{"compound": "a free-standing (101) film of 6 cation layers cut from tetragonal (P42/nmc) ZrO2", "system": "indexed on a 3.6 × 3.6 × 5.2 Å cell, bare, doped with 2 Sc for Zr and 1 O vacancy per 45 Å² cell, dopants in the second cation layer", "method": "r²SCAN+rVV10", "remark": "not checked against measurements; the doped film is only metastable", "mean effective co-ordination number of scandium": 6.55, "mean scandium bond length ⟨d⟩ [Å]": 2.187, "avg. Sc partial charge (Bader) [e]": 2.14, "shortest Sc–Sc distance [Å]": 3.63, "closest Sc-to-O-vacancy distance [Å]": 4.13, "mean change of the bond vectors well away from the dopants [Å]": 0.02}
{"compound": "uncoated hexagonal La2O3 (0001)", "system": "ordered monolayer of the carboxylic acid C13H26O2 (R-COOH → RCOO* + H*, R = dodecyl, H* on a surface anion), 3.74 molecules per square nanometre, with 2 in the computational cell", "method": "BEEF-vdW on rev-vdW-DF2 geometries", "remark": "this kind of calculation missed its lab check; such changes were mostly too negative; includes a rearrangement of the surface", "coating-induced work function change Δφ from the vacuum level shift under flat-band conditions [eV]": -0.87}
{"compound": "reaction MoP* → Mo* + P* on Mo/N-terminated β-Mo2N(001)", "method": "r²SCAN+rVV10//rev-vdW-DF2", "remark": "this method puts whole depositions too far uphill", "reaction energy with each species adsorbed separately [eV]": 0.22}
{"compound": "a-In-Zn-O (cation ratio In:Zn = 2:1)", "system": "O atom (bonded to 3 In and 1 Zn; 3.32 Å from the defect) at interstitial H (charge +1; as a hydroxyl; nearest metals In at 2.6 Å, In at 2.6 Å, In at 2.6 Å, In at 2.7 Å and Zn at 2.8 Å)", "method": "HSE06 on r²SCAN geometries", "remark": "such values missed their lab check; a learned potential made the glass; includes a lasting rearrangement of the glass", "C_Q (e²qQ/h) of ¹⁷O [MHz]": -2.35}